First-principles data

crystal	space group	case	functional	remark	result
orthorhombic MoTiSi2	Pmn2_1	(100) surface plane, d_slab = 5.9 Å	DFT-PBE	-	density of states within about 0.2 eV of the Fermi energy 0.756 states/eV per atom
tetragonal Ni2KSe2	I4/mmm	(101) surface plane, d_slab = 7.4 Å	DFT (LDA)	-	density of states within about 0.2 eV of the Fermi energy 1.051 states/eV per atom
cubic Sn3Y	-	(111) surface plane, d_slab = 13.4 Å	DFT-PBE	doubtful	density of states within about 0.2 eV of the Fermi energy 0.552 states/eV per atom
epsilon-SnCu3	Pmmn	(100) surface plane, d_slab = 4.3 Å	DFT (r2SCAN)	-	density of states within about 0.2 eV of the Fermi energy 0.469 states/eV per atom
monoclinic NiCoFe	P2/m	(001) surface plane, d_slab = 12.2 Å	DFT-PBE	-	density of states within about 0.2 eV of the Fermi energy 0.926 states/eV per atom; spin polarization near the Fermi level -67.45 %; largest atomic spin magnetic moment 2.864 Bohr magnetons
FeB-type YPt	Pnma	-	DFT-PBE	-	density of states within about 0.2 eV of the Fermi energy 0.583 states/eV per atom
Ni3Sn	Pmmn	(100) surface, 6.3 Å film	DFT (LDA)	doubtful	density of states within about 0.2 eV of the Fermi energy 1.174 states/eV per atom
Ni2AuSn	Fm-3m	-	DFT-PBE	-	density of states within about 0.2 eV of the Fermi energy 0.517 states/eV per atom; mean Fermi velocity ⟨vF⟩ 6.811 10⁵ m/s
orthorhombic Zn2Th3La	Fmm2	-	DFT-PBEsol	-	density of states within about 0.2 eV of the Fermi energy 1.155 states/eV per atom
tetragonal CoIrSi4	P4/mmm	(101) surface plane, d_slab = 12.8 Å	DFT-PBE	-	density of states within about 0.2 eV of the Fermi energy 0.347 states/eV per atom
orthorhombic ordered Hf0.5Ti0.5B	Pmn2_1	(100) surface plane, d_slab = 6.2 Å	DFT-PBE	-	density of states within about 0.2 eV of the Fermi energy 0.603 states/eV per atom
In (indium metal)	-	(0001) slab, ~8 Å thick	DFT-PBE	-	density of states within about 0.2 eV of the Fermi energy 0.507 states/eV per atom